[r²SCAN+rVV10] BaSrAs2 in P-62m: EFG Vzz (Ba) = -1.89 ×10²¹ V/m², EFG asymmetry parameter η at the Ba site = 0.35, abs(CQ) for Ba = 10.8 MHz, highest NQR transition frequency for Ba = 5.49 MHz, EFG Vzz (Sr) = -1.95 ×10²¹ V/m², EFG asymmetry parameter η at the Sr site = 0.06
[r²SCAN+rVV10] S2SeSn3 in #164: imaginary dielectric function ε2 (interband only) at 0.5 eV = 20, imaginary dielectric function ε2 (interband only) at 0.75 eV = 16, imaginary dielectric function ε2 (interband only) at 1 eV = 16, imaginary dielectric function ε2 (interband only) at 1.25 eV = 20, imaginary dielectric function ε2 (interband only) at 1.5 eV = 23, imaginary dielectric function ε2 (interband only) at 2 eV = 33
[DFT-r2SCAN] V2Cr8Fe in C2/m: V/N = 12.8 Å^3/atom
[r²SCAN+rVV10] Y4AuTe2S in P2/m: unscreened intraband plasma energy = 2.61 eV, minimum unscreened plasma energy over polarizations = 2.03 eV, lowest plasmon frequency = 15.32 eV, solar absorptance of an opaque sample = 57 %, visible light transmission (VLT) through a 10 nm film = 52 %, hyperbolic window width = 0.00 eV